When HgAg5SbO6 (space group #163) is calculated with r2SCAN+rVV10, the density is 8.57 g/cm³, the energy above competing phases is -9 meV/atom, the cohesive energy is 3.44 eV/atom and the states at Fermi level is 0.03 per eV per atom.
We ran PBEsol on Os2BaAs2 (space group #139) and found that its volume is 20.9 Å³/atom.
We ran r²SCAN on AlZnCsS3 (space group #38) and found that its density is 3.58 g/cm³, its energy above competing phases is 55 meV/atom and its cohesive energy is 3.75 eV/atom.
When Zn2PCl (space group #33) is calculated with r2SCAN+rVV10, the volume is 21.6 Å³/atom.
We ran r2SCAN+rVV10 on CaTeCl6 (space group #148) and found that its density is 2.94 g/cm³, its energy above competing phases is 55 meV/atom and its cohesive energy is 3.07 eV/atom.
We ran PBEsol on In2Mg2Li (space group #63) and found that its net magnetic moment is 0.00 μB/atom.
We ran r²SCAN on Ti2Sc3Si3 (space group #193) (remark: the magnetic order is undecided) and found that its net magnetic moment is 0.26 μB/atom.
We ran r²SCAN on AuNaTe (space group #11) and found that its density is 6.43 g/cm³, its energy above competing phases is 15 meV/atom and its cohesive energy is 2.87 eV/atom.
We ran r²SCAN on LiCl (space group #194) and found that its net magnetic moment is 0.00 μB/atom.
We ran r²SCAN on SrInAsO (space group P3m1) and found that its formation energy is -1.65 eV/atom.
We ran PBEsol, with the gap widened to HSE06's on Li2NaSb (space group #225) (carriers: electrons) and found that its electronic permittivity with the gap widened to HSE06's is 8.1 and its static permittivity with the gap widened to HSE06's is 15.8.
When Ga2La2I (space group #187) is calculated with r²SCAN, the density is 6.36 g/cm³, the energy above competing phases is 11 meV/atom, the cohesive energy is 4.05 eV/atom and the states at Fermi level is 0.48 per eV per atom.
We ran r2SCAN+rVV10 on demicheleite-(Br) (BiSBr) (space group #62) and found that its static dielectric constant is 35.4.
We ran HSE06 on Cd3AsI3 (space group #25) and found that its computed band gap is 1.85 eV.
We ran r2SCAN+D4, averaged at 300 K on WMo2Se4S2 (space group P3m1) and found that its mean hole mass is 0.91 mₑ.
We ran HSE06 on YNaO2 (space group #194) and found that its computed least direct gap is 5.69 eV.
When BeTe (space group F-43m) is calculated with a fit to the RPA's screening (on r2SCAN's bands), the inverse range of the screening is 1.21 Å⁻¹.
When ThLaC2 (space group #166) is calculated with r²SCAN, the density is 8.44 g/cm³, the energy above competing phases is 226 meV/atom, the cohesive energy is 6.40 eV/atom and the states at Fermi level is 0.87 per eV per atom.
When ordered Rb0.5K0.5Te (space group #189) is calculated with HSE06, the computed least direct gap is 1.69 eV.
We ran r2SCAN+rVV10 on Rb2Ga2As2O7 (space group P-3m1) and found that its density is 4.09 g/cm³, its energy above competing phases is -5 meV/atom and its cohesive energy is 4.47 eV/atom.
When AuSrSb (space group #187) is calculated with PBEsol, the logarithmic mean energy of the phonons that couple is 8.2 meV and the product of λ and the phonons' mean square energy is 26 meV².
We ran a calculation of effective masses (r2SCAN on HSE06+D3's structure, without spin-orbit coupling) on ScCuBaTe3 (space group #63) and found that its mean hole mass is 0.34 mₑ, its density-of-states mass of the electrons is 0.69 mₑ, its electron mass in the lightest direction is 0.32 mₑ, its electron mass in the heaviest direction is 1.06 mₑ, its electrons' distance to the next band at their edge is 0.48 eV and its density-of-states mass of the holes is 0.38 mₑ.
We ran r²SCAN on La3LiO (space group #221) (NSP calculation) and found that its volume is 26.6 Å³/atom.
We ran r²SCAN on Sr4NiAu (space group Pmc21) and found that its volume is 37.3 Å³/atom.